DFT results

| Crystal | Symmetry | Case | Functional | Result |
|---|---|---|---|---|
| Lu3HfPd4 | Cm | uniaxially strained by +1.6% along [001] | MGGAC | density of states within about 0.2 eV of the Fermi energy 0.568 states/eV per atom |
| CuSbSe | Pmn2_1 | - | WC | density of states within about 0.2 eV of the Fermi energy 0.344 states/eV per atom |
| CaNi3Zn2 | P6/mmm | in the unit cell of CaNi3Al2 | LDA | density of states within about 0.2 eV of the Fermi energy 0.492 states/eV per atom; maximum spin magnetic moment on a single atom 0.000 μB |
| ZnMgPtSb | F-43m | on the lattice of LiMgPtSb | PBEsol | density of states within about 0.2 eV of the Fermi energy 0.447 states/eV per atom; mean Fermi velocity ⟨vF⟩ 7.592 10⁵ m/s |
| MoAs2 | C2/m | under +6.75% shear between [001] and [010] | r2SCAN+SOC | density of states within about 0.2 eV of the Fermi energy 0.305 states/eV per atom |
| FePdPt2 | P4/mmm | uniaxially strained by +0.75% along [110] | PBEsol | density of states within about 0.2 eV of the Fermi energy 1.070 states/eV per atom; maximum spin magnetic moment on a single atom 3.253 μB; strain energy 0.718 meV per atom; uniaxial normal stress (compression negative) 2.001 GPa |
| CaYPt2 | P4/mmm | uniaxially strained by -1.5% along [001] | MS0 | density of states within about 0.2 eV of the Fermi energy 0.409 states/eV per atom; mean Fermi velocity ⟨vF⟩ 7.340 10⁵ m/s; strain energy 1.150 meV per atom; uniaxial normal stress (compression negative) -1.367 GPa |
| Ag2LaZn3 | P6/mmm | - | PBEsol | density of states within about 0.2 eV of the Fermi energy 0.499 states/eV per atom; arithmetic mean of the Voigt and Reuss shear moduli 41.21 GPa; Hill Young's modulus EH 107.2 GPa; c11 143.1 GPa; c12 62.01 GPa; c13 58.13 GPa |
| LaYCuZn | F-43m | in the unit cell of LaYAgZn | HSE06 | density of states within about 0.2 eV of the Fermi energy 0.697 states/eV per atom; mean Fermi velocity ⟨vF⟩ 4.417 10⁵ m/s |
| Zr3CN2 | P-62m | - | WC | density of states within about 0.2 eV of the Fermi energy 0.651 states/eV per atom |
| BaMgAu2Ga | I-4m2 | - | r2SCAN+D3(BJ)-ATM+SOC | density of states within about 0.2 eV of the Fermi energy 0.476 states/eV per atom |
| MgHfIrGa | F-43m | - | WC | density of states within about 0.2 eV of the Fermi energy 0.427 states/eV per atom; mean Fermi velocity ⟨vF⟩ 4.614 10⁵ m/s |
| LiZrCu4 | F-43m | - | r2SCAN+rVV10 | density of states within about 0.2 eV of the Fermi energy 0.556 states/eV per atom |
| Ta4AuC2S | P-6m2 | - | PBEsol | density of states within about 0.2 eV of the Fermi energy 0.333 states/eV per atom; arithmetic mean of the Voigt and Reuss shear moduli 109.8 GPa; Hill Young's modulus EH 285.2 GPa; c11 371.7 GPa; c12 114.5 GPa; c13 203.1 GPa |
| TaAu5 | C2/m | at 12 gigapascals | r2SCAN+SOC | density of states within about 0.2 eV of the Fermi energy 0.413 states/eV per atom |
| CoSn2 | I4/mcm | uniaxially strained by -1.2% along [100] | LDA+SOC | density of states within about 0.2 eV of the Fermi energy 0.508 states/eV per atom |